{"formula": "Cs2Hg3Te4", "sg": "P42/mcm", "case": "spin-paired calculation", "xc": "r2SCAN+rVV10", "computed smallest direct gap [eV]": 0.47}
{"formula": "Cu3InI6", "sg": "P-31m", "xc": "HSE06", "computed smallest direct gap [eV]": 1.50}